Computed values

amorphous SiO2 with 4.1 OH per 100 Å² of surface, reaction O-H* + HfCl4 → O-HfCl3* + HCl at a full inhibitor layer of 1,3-dimethylimidazol-2-ylidene (bound by IMe + H* → C5H9N2*; 0.7 per nm²), supercell area 1.45 nm², p_gas = 10 Pa by transition-state theory on r2SCAN+rVV10 (remark: not checked against measurements; one patch of a glass that a learned potential made; the slab has a lower form; with estimated vibrations) -> log10 of the site-normalized net reaction rate in s⁻¹ at 150 °C, with competing channels neglected 3.2, log10 of the site-normalized net reaction rate in s⁻¹ at 250 °C, with competing channels neglected 4.1, log10 of the site-normalized net reaction rate in s⁻¹ at 350 °C, with competing channels neglected 4.1
amorphous Si3N4 with 4.3×10¹⁴ cm⁻² NH2 and 4.3×10¹⁴ cm⁻² NH, reaction [C5H7O2]* + WF6 → F* + [C5H7O2]WF5 at a full inhibitor layer of acetylacetone (enol) (bound by Hacac + NH2* → C5H7O2* + NH3; 3.4 per nm²), less one molecule per cell,, supercell area 1.16 nm², p_gas = 10 Pa by transition-state theory on rev-vdW-DF2//r2SCAN+rVV10 (remark: not checked against measurements; from a constrained structure, not a true saddle; its edge-sharing tetrahedra may be unusually reactive; one patch of a glass that a learned potential made; the slab has a lower form; with estimated vibrations) -> log10 of the site-normalized net reaction rate in s⁻¹ at 250 °C, with competing channels neglected -21.2, log10 of the site-normalized net reaction rate in s⁻¹ at 400 °C, with competing channels neglected -16.3, log10 of the site-normalized net reaction rate in s⁻¹ at 550 °C, with competing channels neglected -13.1
amorphous Al2O3 with 7.2 OH per nm², reaction [CH3O3S]* + MoO2Cl2 → Cl* + [CH3O3S]MoO2Cl at a full inhibitor layer of methanesulfonic acid (bound by MeSO3H + OH* → CH3SO3* + H2O; 3.6 per nm²), 1.11 nm² cell, gas at 10 Pa by transition-state theory on HSE06-D3(BJ)//r2SCAN+rVV10 (remark: not checked against measurements; from a constrained structure, not a true saddle; one patch of a glass that a learned potential made; the slab has a lower form; the true top may be higher; with estimated vibrations) -> log10 of the site-normalized net reaction rate in s⁻¹ at 250 °C, with competing channels neglected -5.1, log10 of the site-normalized net reaction rate in s⁻¹ at 400 °C, with competing channels neglected -2.9, log10 of the site-normalized net reaction rate in s⁻¹ at 550 °C, with competing channels neglected -2.0
bare Ru(0001), reaction Hf(NMe2)4 → Hf(NMe2)3* + NMe2* (Hf(NMe2)4 = tetrakis(dimethylamido)hafnium) at a full inhibitor layer of butylamine (bound by BuNH2 → C4H10N* + ½ H2; 2.5 per nm²), 1.57 nm² cell, gas at 10 Pa by transition-state theory on rev-vdW-DF2//r2SCAN+rVV10 (remark: not checked against measurements; from a constrained structure, not a true saddle; the final products' energy is unknown; the inhibitors move aside, over an unknown barrier; with estimated vibrations) -> log10 of the site-normalized net reaction rate in s⁻¹ at 150 °C, with competing channels neglected -29.6, log10 of the site-normalized net reaction rate in s⁻¹ at 250 °C, with competing channels neglected -25.2, log10 of the site-normalized net reaction rate in s⁻¹ at 350 °C, with competing channels neglected -22.2